1. Sc<sub>5</sub>TaRu<sub>6</sub> [Cmmm, orthorhombic]: DFT-r2SCAN average QTAIM atomic volume of Sc 9.9 Å^3, average QTAIM atomic volume of Ta 14.0 Å^3, average QTAIM atomic volume of Ru 21.7 Å^3
2. RbKCdPb [Ama2, orthorhombic]: DFT-r2SCAN K quadrupolar coupling constant C<sub>Q</sub> (absolute value) 1.36 MHz, maximum potassium nuclear quadrupole resonance (NQR) frequency 0.708 MHz, electric field gradient V<sub>zz</sub> at Cd -22.4 ×10²¹ V/m², EFG asymmetry (Cd) 0.22, electric field gradient V<sub>zz</sub> at Pb 13.6 ×10²¹ V/m², EFG asymmetry (Pb) 0.99